The point defect In<sub>Sn</sub> (site 1 of 2) in Mg1 O10 Sn4 Zn1 [Amm2] (site fraction 1/12) was studied in GGA-PBE, where its calculated widest DOS gap near the Fermi level E<sub>F</sub> equals 1.204 eV and its calculated HOMO-LUMO energy gap ΔE<sub>HL</sub> equals 0.000 eV.

When undoped GeO2 (rutile, P42/mnm) is measured, the band gap is 4.68 eV. A neutral O interstitial in rutile GeO2 [P42/mnm] (48-atom cell) was studied in r²SCAN, where its calculated widest DOS gap near the Fermi level E<sub>F</sub> equals 2.577 eV and its calculated HOMO-LUMO energy gap ΔE<sub>HL</sub> equals 2.577 eV.